Simulation summary

Crystal & Symmetry & Method & Result \\
\hline
RbK3TiS4 & R3m, rhombohedral & HSE06 & calculated band gap 3.68 eV \\
BaAuGe3 & I4mm, tetragonal & r²SCAN & energy of formation -0.47 eV/atom \\